DFT results

At the PET-OMAD-S (machine-learned potential) level, Zr₄CdAlC₂ (space group P6̄m2) (-0.75% biaxial strain in the (0001) plane) shows a volume of 17 Å³ per atom.
According to GFN1-xTB (tight binding), NbSi7C8 (space group P3m1) has a volume of 12 Å³ per atom.
According to PBEsol, HfTa₃O₈ (space group Pmmm) (-1.5% uniaxial strain along [010]) has a volume of 12 Å³ per atom.
According to PBE, Co₄Pd (space group Cmcm) (-1.5% uniaxial strain along [100]) has a volume of 12 Å³ per atom.
At the SevenNet-0 (machine-learned potential) level, Zn₂GeSiN₄ (space group Pc) (+1.5% biaxial strain in the (001) plane) shows a volume of 11 Å³ per atom.
At the PET-OMat-S (machine-learned potential) level, PbSnTe2 (space group Pmma) shows a volume of 35 Å³ per atom.
At the r2SCAN level, In₃AlP₄ (space group Cm) (-2.4% uniaxial strain along [001]) shows a volume of 24 Å³ per atom.
According to MACE-MPA-0 (machine-learned potential), Ca₂ZrPbO₆ (space group P4/mmm) has a volume of 15 Å³ per atom.